Within GFN1-xTB (tight binding), wurtzite SiGe is found to have a theoretical direct band gap of 1.050 eV.